Computed values

- clean (0001) facet of α-phase Al2O3, ordered monolayer of the carboxylic acid C5H10O2 (R-COOH → RCOO* + H*, R = butyl, H* on a surface anion), 5.11 molecules per nm², 1 per cell: BEEF-vdW on rev-vdW-DF2 geometries (remark: not checked against measurements) average reaction energy per adsorbate (uncoated surface and gas as reference, negative = favourable) -2.17 eV